DFT results

| Formula | Space group | Case | Method | Remark | Surface energy γ [J m⁻²] |
|---|---|---|---|---|---|
| CuC12As4N12F31 | P1 | (010) surface plane | r2SCAN+rVV10 | perhaps lowered by a distortion | 0.29 |